* hexagonal Ba3V2O3S4 (P63, no. 173): r2SCAN and PBEsol+U wavenumber ν̃ of the most intense IR line 827 1/cm, intensity of the strongest IR band 2140 km/mol, ΣI_IR 6018 km/mol, maximum polar-mode LO frequency ωLO 853 1/cm